Computed values

When HfTiPtSe6 (P3m1, trigonal) is calculated with rVV10, the density of states within about 0.2 eV of the Fermi energy is 0.239 states/eV per atom, the Hill shear modulus is 24.00 GPa, the E_Hill is 60.13 GPa, the elastic stiffness c11 is 117.7 GPa, the elastic stiffness c12 is 32.07 GPa and the elastic stiffness c13 is 18.61 GPa.
When SrCdIn (C2/m) is calculated with PBEsol (remark: without LO-TO splitting), the ω_max(Γ) is 141 1/cm.
We ran r2SCAN on Li2CaOTe (P4/mmm) and found that its harmonic mean of the directional hole effective masses is 0.627 m_e.
When Cs2SnH6 (P-3m1, trigonal) is calculated with r2SCAN, the volume per atom is 18.3 Å³/atom.
When titanite-type CaGe2O5 (C2/c, monoclinic) is calculated with TM (remark: doubtful: it includes the strain energy of another functional's geometry), the ΔEf is -2.22 eV per atom.
We ran HSE06+D3 on LuScS2BrCl (Pmm2) and found that its volume per atom is 26.5 Å³/atom.
We ran PBEsol on Fe2Pt2Al (C2/m, monoclinic) and found that its length of lattice vector a is 8.242 angstrom, its lattice constant b is 3.738 angstrom, its unit-cell edge length c is 5.772 angstrom, its calculated density is 13.15 g/cm³, its mean distance to the closest neighbouring atom is 2.564 angstrom and its average nearest-neighbor distance around Al (CN = 12) is 2.664 angstrom.
We ran LDA on Ni4PdPt3 (I4/mmm) (remark: doubtful: it includes the strain energy of another functional's geometry) and found that its ΔEf is -0.03 eV per atom.